Computed values

- 5-atom Cu cluster on the bare InP(110) surface, lowest form found, unreacted with the surface: GGA-PBEsol (remark: the same calculation in r2SCAN+rVV10 missed its lab check; an atom lies within the surface; may include a change of the surface itself; includes the cost of raising sunken adatoms to the surface; rests on an intact structure that is metastable against reacting with the surface) binding energy per atom against isolated adatoms (positive if bound) 0.46 eV, energy to detach one atom as an isolated adatom 0.24 eV
- CH₃C(C)CHC(C)C adsorbate on Ru(0001): optB88-vdW//rev-vdW-DF2 (remark: the same calculation in rev-vdW-DF2 missed its lab check) formation energy (against CH4(g) and H2(g)) 7.03 eV